Computed values

Q: What does r2SCAN+rVV10 give for P-6m2 WN(0001) on P42/mnm MgF2(100)?
A: The d_min (film–substrate) is 2.04 Å and the interface dipole barrier is 0.149 eV.

Task: estimate the r2SCAN+rVV10 result for Mg (0001) deposited on trigonal Si3N4 (10-10).
Answer: d_min (film–substrate) 2.03 Å and interface dipole barrier -2.21 eV